First-principles data

HSE06 hybrid DFT predicts that self-trapped holes (a peroxide at charge +2) in amorphous InGaZnO4 (cooled at 270 K/ps) (on atoms within a few Å of an O site at the top of the valence band, originally bonded to Zn at 1.95 Å, In at 2.10 Å, Ga at 2.12 Å, Ga at 2.13 Å) (remark: a learned potential made the glass; not checked against measurements, and a related check on crystals missed; a single hole may be bound too weakly; one site in one model; includes a lasting rearrangement of the glass) has a (+2/+1) charge transition level below the CBM of 1.60 eV, a (+1/0) charge transition level below the CBM of 1.75 eV, a (+2/+1) charge transition level above the VBM of 0.85 eV and a (+1/0) charge transition level above the VBM of 0.70 eV.